DFT results

Within PBEsol, Mg substituting for In (4-fold site) in In2CuAu3Sn3 (space group P3m1) (1 in 8) is found to have a density of states N(E) averaged over approximately EF ± 0.4 eV of 0.351 states/eV per atom.